At the RPBE//rev-vdW-DF2 level, the reaction AlH3(N(CH3)3)* → AlH3* + N(CH3)3* on Mo(110) (remark: the barrier may be too low, as DFT didn't follow the whole path; it probably has a faster way to split) shows a barrier height from the adsorbed reactant to the transition state of 1.48 eV and a transition-state energy referenced to the vapour-phase reactant of -1.11 eV. According to RPBE//rev-vdW-DF2, the elementary step RuOF3* + * → RuOF2* + F* on Ru(0001) has a barrier height from the adsorbed reactant to the transition state of 0.45 eV.